Calculated properties

Formula, Space group, System, Functional, Remark, Result
Ba5ZnIn2, -, "(010) film, about 7 Å thick (on the ordered crystal's own axes), with Sr for the outermost Ba", DFT (PBEsol), -, E_vac − EF 2.54 eV
Sn₂Te₃, "R3̄m, no. 166", "ultrathin sheet, number of layers: 1", DFT-LDA, doubtful, average DOS within approximately ±0.2 eV of the Fermi level 0.543 states/eV per atom
Ti₃Cu₂Al₄(001), "C2/m, no. 12", thickness t = 13.5 Å, optB88-vdW, doubtful: it includes the strain energy of another functional's geometry, surface formation energy 1.68 J/m^2
magnesium indium selenide(101), "I4̄2m, no. 121", thickness t = 15.5 Å, r2SCAN meta-GGA, -, electron affinity (EA) 4.78 eV
VMo₄Ge₃, "I4/mcm, no. 140", -, r2SCAN meta-GGA, -, formation energy per atom -0.20 eV atom⁻¹
Cs3Rb3Bi2, P3m1, -, DFT (PBEsol), -, bulk modulus B0 10 GPa
rock-salt vanadium mononitride, "Fm3̄m, no. 225", -, v2-sregTM, -, reflectivity at 589 nm 80.64 %; real refractive index (589 nm) 0.795; optical constant k at λ = 589 nm 3.634; real refractive index (193 nm) 2.019; optical constant k at λ = 193 nm 2.359
HfTi2Al4, I4/mmm, -, HSE06 hybrid DFT, -, average DOS within approximately ±0.4 eV of the Fermi level 0.510 states/eV per atom
Ir₅Rh₄(001), "I4/mmm, no. 139", thickness t = 7.6 Å, vdW-DF, -, average DOS within approximately ±0.2 eV of the Fermi level 1.604 states/eV per atom
Ni3ZnAl2, P4/mmm, -, HSE06 hybrid DFT, -, average DOS within approximately ±0.4 eV of the Fermi level 0.347 states/eV per atom
Y₂PtSi(010), "Amm2, no. 38", thickness t = 9.9 Å, rev-vdW-DF2, -, average DOS within approximately ±0.2 eV of the Fermi level 0.854 states/eV per atom
Ag2InGaTe4, I-42m, -, DFT (PBEsol), -, formation energy per atom -0.21 eV atom⁻¹
TiV5CrMo, Immm, -, r2SCAN meta-GGA, -, crystallographic density Dx 6.844 g cm⁻³; average nearest-neighbor distance 2.609 Å; mean interatomic distance between molybdenum and its 8 nearest neighbouring atoms 2.609 Å; mean interatomic distance between chromium and its 8 nearest neighbouring atoms 2.609 Å
FeCo₂Pt, "I4̄m2, no. 119", -, EAM (force field), -, V/N 11.9 Å³ per atom
NbV₂C₂, "R3̄m, no. 166", "neutral vanadium vacancy (Vac_V), supercell of 35 atoms", WC, -, average DOS within approximately ±0.4 eV of the Fermi level 0.541 states/eV per atom
Sr₂Pd₅AuGa₂, "P4mm, no. 99", -, r2SCAN meta-GGA, -, average DOS within approximately ±0.4 eV of the Fermi level 0.338 states/eV per atom
anticotunnite dimagnesium silicide, -, "Cu-for-Mg substitution (Cu_Mg) (12-fold site), substituted fraction x = 1/16", DFT (PBEsol), -, average DOS within approximately ±0.4 eV of the Fermi level 0.257 states/eV per atom
In₄SeS₃, -, ultrathin sheet, DFT (PBEsol), doubtful, ionization energy 6.24 eV
V₅Ru₂Fe(100), "I4/mmm, no. 139", thickness t = 10.3 Å, HSE06 hybrid DFT, -, E_vac − EF 4.84 eV
LaScO₂S, "Cmcm, no. 63", -, HSE06 hybrid DFT, -, crystallographic density Dx 4.781 g cm⁻³; average nearest-neighbor distance 2.319 Å; a-axis lattice constant 5.381 Å; unit-cell parameter b 12.04 Å; c lattice constant 5.314 Å; mean interatomic distance between sulfur and its 21 nearest neighbouring atoms 3.508 Å
Ag₂GeSSe₂(010), "Cmc2₁, no. 36", thickness t = 10.7 Å, HSE06 hybrid DFT, -, calculated minimum direct band gap 1.770 eV
Zr2TiNb2N5, I4mm, "C substituting for N (next to 2 Nb and 4 Zr), 1 in 25", GAM, doubtful: it includes the strain energy of another functional's geometry, ΔE_sub 1.08 eV
ScNbPt₂Sn₂, "Pmn2₁, no. 31", -, HSE06 hybrid DFT, -, calculated electronic band gap 0.91 eV
Ti₃In, -, "film with its surfaces parallel to the (001) planes, ~10 Å slab cut parallel to {10-10} of the hexagonal parent structure, with Ga occupying the outermost In sites", MS1, -, E_vac − EF 4.01 eV